Calculated properties

Task: estimate the constrained RPA (on r2SCAN's bands without spin) result for BiMgCrO5 (P21/c, monoclinic) (bands: r2scan).
Answer: U_cRPA (frontier d bands) 3.4 eV, on-site exchange interaction J of the frontier d bands in the constrained random-phase approximation 0.37 eV, U_cRPA/W for the frontier d states 5.51 and ratio of the intersite electron-transfer energy cost to the hopping-induced orbital broadening 3.99